Crystal, Space group, System, observed, Functional, Remark, Result
RuCaO4, No. 141, "neutral calcium interstitial (Ca_i), simulation box of 48 atoms", -, RS-DDH, -, computed width of the largest electronic gap close to EF 1.598 eV; computed E_LUMO − E_HOMO 1.598 eV; net magnetic moment of the simulation cell (spin only) 0.000 μB; maximum atom-resolved spin moment 0.904 μB
melilite-type ZnSr2Si2O7, -, "indium replacing zinc (In_Zn), 1 out of 4", -, HSE, -, computed width of the largest electronic gap close to EF 3.938 eV; computed E_LUMO − E_HOMO 0.925 eV; net magnetic moment of the simulation cell (spin only) 1 μB; maximum atom-resolved spin moment 0.181 μB
K2H6CoP2O8, No. 12, "nitrogen replacing oxygen (N_O) (2-fold site), 1 out of 16", -, HSE, -, computed width of the largest electronic gap close to EF 2.371 eV; computed E_LUMO − E_HOMO 2.371 eV; net magnetic moment of the simulation cell (spin only) 5 μB; maximum atom-resolved spin moment 2.726 μB
Hf2PbSrO6, No. 44, "neutral oxygen monovacancy (V_O) (site 2 of 3), simulation box of 30 atoms", -, GGA-PBEsol, -, computed width of the largest electronic gap close to EF 1.685 eV; computed E_LUMO − E_HOMO 0.871 eV
ordered In0.2Ga0.8N, No. 44, "oxygen replacing nitrogen (O_N) (next to 2 Ga and 2 In), 1 out of 15", "In0.2Ga0.8N (alloy, P63mc): band gap = 2.4 eV (film, 298 K, n-type, corrected for Fermi energy using interpolated electron mass, resonant Raman scattering)", HSE, -, computed width of the largest electronic gap close to EF 1.850 eV; computed E_LUMO − E_HOMO 0.000 eV
Ga2In6Se7S, No. 156, "neutral sulfur-on-gallium antisite (S_Ga) (next to 1 In and 3 S), simulation box of 48 atoms", -, mBEEF, -, computed width of the largest electronic gap close to EF 0.842 eV; computed E_LUMO − E_HOMO 0.000 eV
tetragonal PdO, No. 131, "nitrogen replacing oxygen (N_O), 1 out of 16", "undoped PdO (P42/mmc): optical gap = 0.6 eV (298 K, diffuse reflectance)", HSE, -, computed width of the largest electronic gap close to EF 0.805 eV; computed E_LUMO − E_HOMO 0.000 eV
TlK2AsCl6, No. 146, "neutral thallium-on-potassium antisite (Tl_K) (site 1 of 2), simulation box of 30 atoms", -, vdW-DF2, -, computed width of the largest electronic gap close to EF 2.296 eV; computed E_LUMO − E_HOMO 2.296 eV
Ga4CdO7, No. 15, "nickel replacing gallium (Ni_Ga) (site 2 of 2), 1 out of 8", -, HSE, -, computed width of the largest electronic gap close to EF 3.104 eV; computed E_LUMO − E_HOMO 3.104 eV; net magnetic moment of the simulation cell (spin only) 3 μB; maximum atom-resolved spin moment 2.064 μB
M-fergusonite NbLuO4, -, "manganese replacing niobium (Mn_Nb), Mn doping level: 25%", -, HSE, -, computed width of the largest electronic gap close to EF 3.378 eV; computed E_LUMO − E_HOMO 3.378 eV; net magnetic moment of the simulation cell (spin only) 2 μB; maximum atom-resolved spin moment 1.717 μB
KAg2SbSe4, I-42m, "neutral Ag vacancy, 32-atom cell", -, HSE, doubtful: the result may have an error that comes from the set-up or the analysis, computed width of the largest electronic gap close to EF 0.944 eV
BiAuKRb, No. 40, -, -, DD-RSH-CAM, -, computed width of the largest electronic gap close to EF 1.513 eV; computed E_LUMO − E_HOMO 1.513 eV